Task: estimate the r²SCAN result for Kᵢ–C_{Si} in low quartz (SiO₂) (charge +1, C1 symmetry, local vibrational mode: the 4th highest of 4, in a phonon gap) (remark: its lab check passed, but had no case like this; may depend on the cell's size and k-points).
Answer: harmonic vibrational frequency shift on substituting ¹³C for the defect's ¹²C -5.9 cm^-1

Task: estimate the r²SCAN result for Al on Si's site next to B on Si's site in 4H-SiC in P63mc (4H polytype, charge 0, Cs symmetry, local vibrational mode: the 3rd highest of 3, mostly of atoms other than the defect's B, in a phonon gap) (remark: its lab check passed, but had no case like this; the structure may be metastable in r2SCAN).
Answer: change in harmonic vibrational frequency when carbon-13 replaces one carbon-12 atom 1.61 Å from the defect's boron -13.7 cm^-1

Task: estimate the r²SCAN result for Cᵢ–N_{Si} in diamond cubic Si (charge -1, C1 symmetry, local vibrational mode: the 4th highest of 5).
Answer: harmonic vibrational frequency shift on substituting ¹³C for the defect's ¹²C -19.2 cm^-1